1. Cd3Be2STe4 [Cm]: DFT-r2SCAN (remark: doubtful) hole effective mass (harmonic mean over directions) 0.324 m_0
2. KAlSeS [P1]: DFT-r2SCAN hole effective mass (harmonic mean over directions) 1.554 m_0, ΔE vs. C2 order -1.803 meV per atom
3. SrY2Te4 [P2/m]: DFT-PBEsol hole effective mass (harmonic mean over directions) 0.299 m_0, G_VRH 20.61 GPa, aggregate Young's modulus Y (VRH) 51.18 GPa, Poisson's ratio (Hill) 0.242, longitudinal sound speed in the polycrystalline material 3.408 km/s
4. C16H16N2S4 [P-1]: rVV10 (remark: doubtful) hole effective mass (harmonic mean over directions) 6.768 m_0
5. P2-type sodium cobalt oxide, +1.5% [1-100]/[0001] shear strain: DFT-r2SCAN (remark: doubtful) hole effective mass (harmonic mean over directions) 3.938 m_0
6. BaAg2TiTeS2Se [P1]: DFT (LDA) hole effective mass (harmonic mean over directions) 0.654 m_0
7. MgGaSiN3 [Cc], +2% (001) biaxial strain, out-of-plane dimension fixed: DFT-r2SCAN hole effective mass (harmonic mean over directions) 1.305 m_0, strain energy 12.07 meV per atom, average in-plane stress (tensile positive) 8.844 GPa
8. C14H16Cl2N2O6 [P-1], -1.2% biaxial strain in the (100) plane: rVV10 hole effective mass (harmonic mean over directions) 4.709 m_0, strain energy 0.257 meV per atom, average in-plane stress (tensile positive) -0.341 GPa
9. Be2Zn3S3Te2 [R3m], +5.4% [0001]/[1-100] shear strain: DFT-r2SCAN hole effective mass (harmonic mean over directions) 0.338 m_0, strain energy 5.572 meV per atom, shear stress 1.578 GPa
10. YbFCl [P4/nmm], at 6 GPa: DFT-r2SCAN hole effective mass (harmonic mean over directions) 1.099 m_0, median energy of optical transitions 11.53 eV
11. SrTlO6I [P312]: DFT-PBEsol (remark: doubtful) hole effective mass (harmonic mean over directions) 5.346 m_0
12. RbLiCuAs [P2_1/m], under biaxial strain of +1% in the (001) plane: GLLB-SC hole effective mass (harmonic mean over directions) 1.442 m_0